Calculated properties

At the r2SCAN level, ordered KNa1.5Li0.5Sb (space group P-4m2, tetragonal) shows an energy of formation of -0.6 eV/atom.

At the PBE level, Zr2B2S (space group P63/mmc, hexagonal) shows an energy of formation of -1.3 eV/atom.

At the r2SCAN+rVV10 level, SrHgCl4 (space group I-42m) shows an energy of formation of -1.8 eV/atom.

According to HSE06, Li2GeWO6 (space group R3, rhombohedral) has an energy of formation of -2.0 eV/atom.

At the r2SCAN+rVV10 level, In4Sn (space group I4/m) shows an energy of formation of 0.0 eV/atom.

According to r2SCAN+rVV10, RbCu2Br3 (space group Cmcm, orthorhombic) has an energy of formation of -0.9 eV/atom.

At the PBEsol level, Sc3ZrMo4C8 (space group P-3m1, trigonal) shows an energy of formation of -0.5 eV/atom.

According to r2SCAN+rVV10, Nb10O23I4 (space group Cmm2, orthorhombic) has an energy of formation of -2.6 eV/atom.